rVV10 predicts that WReTe4 in P-6m2 (at 3 GPa) has a volume of 25.2 Å³/atom.
PBEsol gives PbCdSSe in R3m (at 1 GPa) a change in volume of -1.408 %.